The reaction O-Fe(iPr-amd)* + NH3 → O-Fe(NH2)* + HiPr-amd (co-reactant's ligand exchange; following O-H* + Fe(iPr-amd)2 → O-Fe(iPr-amd)* + HiPr-amd; the grafted Fe is bonded to one O and one OH of the surface; iPr-amd = N,N'-diisopropylacetamidinato) on OH-terminated α-cristobalite SiO2(101), 4.9 single SiOH/nm² (1.63 nm² supercell) was studied in RPBE//r²SCAN+rVV10 (remark: r2SCAN+rVV10 missed its lab check on barriers), where its barrier height referenced to the adsorbed state equals 0.68 eV, its saddle-point energy relative to the separated reactants equals 0.22 eV, its Ea,rev (from adsorbed products) equals 0.19 eV and its ΔE‡_overall, largest rise from any state to a subsequent one, desorption step included equals 0.68 eV. The reaction InCl3(g) → InCl2* + Cl* (dissociative adsorption) at two bonded surface atoms (bare Ge and bare Ge) on otherwise H-passivated Ge(110) surface (1.36 nm² supercell) was studied in r²SCAN+rVV10 (remark: this method missed its lab check on barriers; a lower path may exist; no saddle was found; the barrier from the intact adsorbed state is unknown), where its activation energy from the start of the reaction path equals 0.00 eV.